crystal & system & theory & remark & result \\
\hline
α-cristobalite SiO$_{2}$(101) with 4.9 single Si-OH groups per nm² & reaction O-Hf(NEtMe)3* + OH → O-Hf(NEtMe)2(NMeCHMe)* + H2O (hydrogen abstraction by a radical; following O-H* + Hf(NEtMe)4 → O-Hf(NEtMe)3* + HNEtMe; the grafted Hf is bonded to one O and one OH of the surface), A = 1.63 nm² per surface cell & RPBE//r2SCAN+rVV10 & not checked against measurements & overall reaction energy, from separated reactants to separated products -1.43 eV \\
aq. HO$_{2}$⁻ oxidation of Si(SiH$_{3}$)$_{3}$-SiH$_{3}$ (Si-Si bond, Si cluster model) & extra explicit H2O: 3, etchant: 1 mol/L, reaction type: multistep oxidation & ωB97M-V/SMD//B3LYP-D4 & this method missed its lab check & in vacuo electronic energy contribution to the free energy of activation at 25 °C -135.0 kJ mol⁻¹; implicit-solvent correction to the activation free energy at 25 °C 109.2 kJ mol⁻¹; ΔZPE‡ at 25 °C 9.7 kJ mol⁻¹; thermal enthalpy contribution to ΔG‡ at 25 °C -0.5 kJ mol⁻¹; entropic contribution (−TΔS‡) to the Gibbs free energy of activation at 25 °C 53.9 kJ mol⁻¹ \\